Simulation summary

BaFe$_{2}$OS$_{2}$ (Pmmn), neutral vacant iron site, iron-rich environment by r2SCAN -> formation energy without structural relaxation 1.19 eV, total moment difference (final − initial) 6 μ_B
Sm2O2(CN2) (P-3m1), Cl on O's site, in the growth that favours it most by r2SCAN with HSE06 band edges (remark: further charges may be stable) -> formation energy (charge +1, Fermi level at VBM) -0.35 eV, formation energy (charge 0, Fermi level at VBM) 3.98 eV, formation energy (charge -1, Fermi level at VBM) 8.63 eV
LiSO$_{3}$Cl (C2/m) by r2SCAN+rVV10 -> basal spacing of the crystal 5.83 Å, minimum interlayer atom–atom distance 3.32 Å
KLiBeF4 (P63), (10-10) surface, ending in F over 2 K, from the bulk band edges by HSE06 -> IP 9.10 eV
Ca$_{2}$BiPtO$_{6}$(111) surface (P2$_{1}$/c), top layer O, then 3 O, O and Ca by r2SCAN -> outward relaxation of surface O atoms relative to the slab center -0.44 Å
MgZnSe$_{2}$(101) surface (I$\bar{4}$2d), top layer half a layer of Se, then Mg by r2SCAN+rVV10 -> mean tensile surface stress (τ$_{11}$ + τ$_{22}$)/2 0.3 N/m
BaMg$_{5}$Bi$_{4}$ (P$\bar{3}$m1), bismuth-site oxygen, defect at 2d (1/3, 2/3, 0.4), optimal synthesis conditions for its formation by r2SCAN+rVV10 with HSE06 band edges -> formation energy (charge +1, Fermi level at VBM) 1.92 eV, formation energy (charge 0, Fermi level at VBM) 2.40 eV, formation energy (charge -1, Fermi level at VBM) 2.99 eV
gupeiite (Fe$_{3}$Si), Zr as a dilute alloying solute by r2SCAN (remark: it replaces Fe; with a chemical potential of -0.13 eV for the replaced atom) -> heat of solution with respect to the pure elemental solute 0.74 eV